Calculated properties

When SrMg2Sb2 in P-3m1 is calculated with r2SCAN, the magnetic moment per atom is 0.0 Bohr magnetons per atom.
When Mg(BF4)F in C2/c is calculated with r2SCAN+rVV10, the formation energy is -3.4 eV per atom.
We ran r2SCAN on K$_{3}$CuW$_{2}$O$_{8}$ in C2/c, #15 (NSP calculation) and found that its volume per atom is 18 Å^3/atom.
When monoclinic barium bismuthate in C2/m, #12 is calculated with r2SCAN+rVV10, the formation energy is -2.1 eV per atom.
We ran PBEsol, for the best-conducting or the mean polarisation on LiCa2CuSb4 in P-4m2 (wavelength: 633, thickness: 10) and found that its energy ħω_pl of the lowest plasma resonance (highest-conductivity or mean polarisation) is 2.49 eV.
We ran DD-r2SCANH with spin-orbit coupling on RbLi2AsS4 in I-42m and found that its computed E$_{g}$ is 3.9 eV.
When Cr$_{2}$Se$_{2}$IBr in Pmmm, #47 is calculated with r2SCAN+rVV10, the theoretical density is 5.27 g cm⁻³ and the cohesion energy is 3.46 eV per atom.
We ran a calculation of effective masses (r2SCAN on HSE06's structure, without spin-orbit coupling) on double perovskite barium indium niobate and found that its average hole effective mass is 2.13 mₑ, its electron density-of-states effective mass is 6.07 mₑ, its minimum directional electron effective mass is 2.43 mₑ, its m*$_{e}$ along the heaviest axis is 2.43 mₑ, its energy of the next band above the CBM at the same k-point, relative to the CBM is 0.61 eV and its density of states effective mass of holes m$_{dh}$ is 7.11 mₑ.
When Na$_{13}$Sn$_{3}$Te$_{2}$ in I4/mmm, #139 is calculated with r2SCAN, the theoretical density is 2.88 g cm⁻³, the cohesion energy is 2.07 eV per atom and the DOS at E$_{F}$ is 0.247 per eV per atom.
We ran HSE06+D3 on SiSbH in Cmc21 and found that its formation energy is 0.1 eV per atom.
When RbLi₄Sb₄ (rubidium lithium antimonide) in Immm is calculated with r2SCAN+rVV10, for the best-conducting or the mean polarisation, the energy ħω_pl of the lowest plasma resonance (highest-conductivity or mean polarisation) is 11.87 eV.
When ordered GeTe$_{0.5}$Se$_{0.5}$ in R3m, #160 is calculated with r2SCAN+rVV10, the formation energy is -0.1 eV per atom.
When Zr2MoO4(PO4)2 in Pbcn is calculated with r2SCAN, the formation energy is -2.9 eV per atom.
We ran perturbation theory (r2SCAN) on ZnBe$_{4}$S$_{5}$ in Imm2, #44 (temperature: 900, bands: hse06, carriers: holes, doping: 19) and found that its AMSET input high-frequency relative permittivity is 5.1.
When cesium tantalate (CsTaO$_{3}$) in R$\bar{3}$, #148 is calculated with r2SCAN, the magnetic moment per atom is 0.0 Bohr magnetons per atom.
When Th$_{2}$N$_{2}$ClF in P4/nmm, #129 is calculated with r2SCAN+rVV10, the theoretical density is 8.62 g cm⁻³, the formation energy with respect to competing phases is 5 meV atom⁻¹ and the cohesion energy is 6.92 eV per atom.
When K$_{2}$LiPb$_{6}$ in P$\bar{3}$m1, #164 is calculated with PBEsol with the coupling to phonons, the Sommerfeld coefficient is 11.28 mJ/(mol K²).
When SnOsS in Pmn2$_{1}$, #31 is calculated with r2SCAN, the electronic dielectric constant is 17.93, the wavenumber of the lowest optical phonon at the Γ point is 88 1/cm and the top of the phonon spectrum at Γ with the LO–TO correction applied is 425 1/cm.
When Hf$_{4}$PdH$_{2}$ in I4/mmm, #139 is calculated with PBEsol, the volume per atom is 15 Å^3/atom.
When Th5Si4Te3 in R3m is calculated with r2SCAN, the volume per atom is 26 Å^3/atom.
We ran vdW-DF3-opt2 on PbBiAsTe in Pmm2, #25 and found that its theoretical density is 8.10 g cm⁻³ and its DOS at E$_{F}$ is 0.036 per eV per atom.
We ran r2SCAN on TlGaSe in P-3m1 and found that its magnetic moment per atom is 0.0 Bohr magnetons per atom.
We ran r2SCAN on ZnAlSbTe in R3m, #160 and found that its magnetic moment per atom is 0.0 Bohr magnetons per atom.
When uranium trisilicide (USi$_{3}$) in Pm$\bar{3}$m, #221 is calculated with linear response in PBEsol, the electron-phonon mass enhancement parameter λ is 0.16.